Simulation summary

ScSbTe3 in Pnma was studied in DFT (PBEsol), where its hole mass (harmonic mean over directions) equals 0.448 m_e, its shear modulus (Hill average) equals 14.18 GPa, its Young's modulus (Hill average) equals 37.02 GPa, its Poisson's ratio (Hill average) equals 0.305 and its longitudinal speed of sound in a polycrystal equals 2.934 km/s.

Within PBEsol+DMFT, Co3GaAl2 in P4/mmm is found to have a largest lasting moment of a d shell in the paramagnet of 0.178 μB and a largest instantaneous moment of a d shell of 1.343 μB.

Within MS0, Mo2CrIr5 in Amm2 is found to have a density of states within about 0.4 eV of the Fermi level of 0.630 states/eV per atom.

Within hybrid DFT (HSE06), the (11-20) surface of Rb2LiRhBr6 in P-3m1 (14.5 Å film) is found to have a theoretical smallest direct gap of 2.864 eV.

The (11-20) surface of Cd2HgSSe2 in P3m1 (8.5 Å film) was studied in HISS, where its ionization potential equals 6.48 eV.

Ge_Ga (site 1 of 2) in BaSrGa2Al2 in P4mm (substitution level 1/8) was studied in DFT (r2SCAN) (remark: doubtful), where its lattice constant c equals 7.972 Å.

Within DFT (r2SCAN), Sn_Ti in Ruddlesden–Popper Sr3Ti2O7 (substitution level 1/8) is found to have a lattice constant a of 3.923 Å, a lattice constant c of 20.39 Å, a mean distance from the doped site to its 6 nearest neighbours of 2.024 Å and a change in volume per atom of 1.282 %.

Within DFT (LDA), neutral F_i in HgMnF6 in R-3 (32-atom host supercell) is found to have a theoretical widest gap near the Fermi level of 1.454 eV and a theoretical gap between filled and empty levels of 0.156 eV.

Within PET-OMat-S+D3(BJ) (machine-learned potential), a free-standing 2D crystal of Sc2BiSbTe6 in Pm (layer count 2) is found to have a cleavage energy of 0.57 J/m2.

Within DFT (r2SCAN), Sc_Zr (site 1 of 3) in Zr6TiC7 in C2/m (substitution level 1/18) is found to have a substitution energy of 0.95 eV.

Within DFT (PBEsol), P_N (next to 1 Al and 3 Ga) in InGa5Al2N8 in P-4m2 (substitution level 1/16) is found to have a substitution energy of 2.04 eV.

Neutral S_i in HfZrS4 in C2/c (36-atom cell, chemical potentials of the pure elements) was studied in rVV10, where its formation energy equals 1.15 eV.